DFT results

According to r2SCAN, the La-Mg-Ag compound La₂Mg₁₂Ag₇ (P6̄) has a B_0 of 54 GPa. According to r2SCAN, the Nb-Ni-Ir compound Nb₂Ni₂Ir (P4/mbm) has a reflectance trough wavelength of 730 nm and a reflectance at the dip of 52 %. At the r2SCAN level, the neodymium ruthenium germanide Nd₂Ru₃Ge₅ (Ibam) shows a Nd 5d PDOS at E_F (states/eV/Nd atom) of 0.14, a Ru 4d PDOS at E_F (states/eV/Ru atom) of 0.23, a Ge 4s PDOS at E_F (states/eV/Ge atom) of 0.010 and a Ge 4p PDOS at E_F (states/eV/Ge atom) of 0.091. At the r2SCAN+rVV10 level, C₁₀H₈Ag₃ClN₂O₄S₂ (C2/c) shows a heat of formation of -0.02 eV atom⁻¹. According to r2SCAN, the La-Pt-Sn compound La₃Pt₄Sn₄ (Immm) has an average Bader charge of La of 1.64 e, an average Bader charge of Pt of -1.27 e and an average Bader charge of Sn of 0.04 e. According to r2SCAN+U, inverse spinel NiAl₂O₄ (Imma) has a critical temperature for antiferromagnetic order of 7.9 K, a T_MF of 20 K, a Θ_CW of -37 K, a width of the magnon spectrum of 6.1 meV and a maximum spin wave speed c_max of 2.2 km s⁻¹. According to r2SCAN, the rubidium tantalum palladium sulfide Rb₂TaPd₃S₆ (Fmmm) has a N(E_F) with SOC of 0.44 per eV per atom. According to r2SCAN+U+rVV10, Cs4MnGe3Br12 (Im-3m) has a magnetic moment of 0.00 Bohr magnetons per atom.